First-principles data

Calculations on the Ta-W-Re-Au compound Ta8WRe3Au12 (P4/mmm) (gap: HSE06) with Meep, on r2SCAN yield a reticle-induced offset in best focus between two pitches of 7.7 nm and a dense-line contrast of the mask of 92.9 %.

Calculations on Ta2OsAl3 (P63/mmc) (gap: HSE06) with Meep, on PBEsol yield a reticle-induced offset in best focus between two pitches of 5.4 nm and a dense-line contrast of the mask of 97.3 %.

With Meep, on r2SCAN, we obtain for nickel phosphide (Ni3P) (P-3c1) (gap: HSE06) a reticle-induced offset in best focus between two pitches of 6.3 nm and a dense-line contrast of the mask of 99.1 %.

With an index that was given by hand, we obtain for silver tin arsenide (AgSn2As3) (Cc) (gap: HSE06) (remark: with an index that was given by hand) a reticle-induced offset in best focus between two pitches of 6.8 nm, a thickness needed to block 193 nm light to OD 3 of 49 nm, a dense-line contrast of the mask of 94.1 %, an index of refraction of the film at 193 nm of 1.75 and a film k at 193 nm of 2.19.

With Meep, on r2SCAN+rVV10, we obtain for HgTaSeS (Pc) (gap: HSE06) a reticle-induced offset in best focus between two pitches of 5.8 nm and a dense-line contrast of the mask of 96.3 %.

Calculations on bismuth gold oxide (BiAuO2) (P21/m) (gap: HSE06) with Meep, on r2SCAN with the gap of HSE06 yield a reticle-induced offset in best focus between two pitches of 6.6 nm and a dense-line contrast of the mask of 99.1 %.

With Meep, on r2SCAN+rVV10, we obtain for tantalum selenide (Ta5Se8) (C2/m) (gap: HSE06) a reticle-induced offset in best focus between two pitches of 5.5 nm and a dense-line contrast of the mask of 96.4 %.

Calculations on BaBi3O4SeI (P4/nmm) (gap: HSE06) with Meep, on r2SCAN with the gap of HSE06 yield a reticle-induced offset in best focus between two pitches of 6.0 nm and a dense-line contrast of the mask of 97.2 %.

With Meep, on r2SCAN with the gap of HSE06, we obtain for Ca12Al8Sb15As (Pm) (gap: HSE06) a reticle-induced offset in best focus between two pitches of 12.9 nm and a dense-line contrast of the mask of 92.9 %.

Calculations on scandium tungsten boride (ScW2B6) (R-3m) (gap: HSE06) with an index that was given by hand (remark: with an index that was given by hand) yield a reticle-induced offset in best focus between two pitches of 6.9 nm, a thickness needed to block 193 nm light to OD 3 of 57 nm, a dense-line contrast of the mask of 98.9 %, an index of refraction of the film at 193 nm of 2.60 and a film k at 193 nm of 1.81.

Calculations on barium rhodium iridium silicide (BaRh2Ir2Si4) (C2/m) (gap: HSE06) with Meep, on r2SCAN yield a reticle-induced offset in best focus between two pitches of 6.0 nm and a dense-line contrast of the mask of 98.1 %.

Calculations on Ru2TiSb (I4/mmm) (gap: HSE06) with an index that was given by hand (remark: with an index that was given by hand) yield a reticle-induced offset in best focus between two pitches of 5.5 nm, a thickness needed to block 193 nm light to OD 3 of 52 nm, a dense-line contrast of the mask of 97.5 %, an index of refraction of the film at 193 nm of 2.30 and a film k at 193 nm of 2.00.